formula; space group; case; theory; remark; effective mass of electrons [m_0]
CsK4CuO2Se; P4/mmm; -; r²SCAN; -; 0.77
ScGaCu2O4; #187; 2 + 2 superlattice; GGA-PBEsol; -; 0.58
C2BrNO; #2; -; rVV10; -; 3.05
KRhS2; #164; -; TASK; -; 0.59
Al3Y2GaN6; #187; -; GGA-PBEsol; -; 0.21
Ca3Hf2ZrN6; #12; -; SOGGA; doubtful; 0.24
Cd5ZnSeS3Te2; #8; -; rev-vdW-DF2; doubtful: the gap is so narrow that the bands may be inverted; 0.06
Cd3SSeTe; #44; -; mTASK; -; 0.16
LuLiSTe; R-3m; -; DFT-LDA; -; 0.73
KMg4Sb3; #123; -; GGA-PBEsol; -; 0.38
HfTi2GeC4; #156; -; optB88-vdW; -; 0.49
In2C3N6; R32; -; GGA-PBEsol; -; 1.43
Zn2CdTe3; #36; -; DFT-LDA; -; 0.08
SnGeSeTe; #26; -; rVV10; -; 0.25
PNO2Br6; #12; -; HSE06+D3(BJ); doubtful; 1.22
ScAl2F9; #164; -; DFT-LDA; doubtful; 3.65